{"compound": "WSe2", "system": "struck Se lattice atom, 2H polytype, 3 W bonds, 150-atom cell, 0 K, lattice relaxed with r2SCAN+rVV10, recoil direction [0.7 0.3 -1 0.48], 31° from a bond, straight path passing 0.9 Å from the Se atom 4.6 Å ahead, single trajectory, initial kinetic energy 67.5 eV", "method": "RPBE on r2SCAN geometries", "remark": "not checked against measurements", "trajectory's peak potential energy above that of the defect-free crystal [eV]": 49.62}
{"compound": "formation of CdF(OH)(H2O)2 and TeH2 from HF and Cd(OH)(TeH)(H2O)2 in aqueous solution", "system": "non-ionized species at 1 mol·L⁻¹ in pure water, solvent not modeled explicitly", "method": "ωB97M-V/SMD//B3LYP-D4", "remark": "checked against only a few measurements; the continuum hydrates HF too weakly", "Δ_rG(25 °C) [kJ/mol]": 54.8, "electronic energy change of the reaction [kJ/mol]": 67.6}